According to harmonic transition-state theory on rev-vdW-DF2, the surface reaction CHC(O)CHCC(C)CC* + O* ⟶ CCC(C)CCHC(C)O* + OH* on the Ru(101̄1) slab (remark: this method missed its lab check on barriers) has a log10 of the forward rate constant in site⁻¹ s⁻¹ at 200 °C and unit coverages of -3.7, a log10 of the forward rate constant in site⁻¹ s⁻¹ at 300 °C and unit coverages of -0.7, a log10 of the forward rate constant in site⁻¹ s⁻¹ at 400 °C and unit coverages of 1.4 and a log₁₀(k_−1/s⁻¹), reverse step, per site with θ = 1 for each reacting adsorbate, T = 300 °C of 1.3.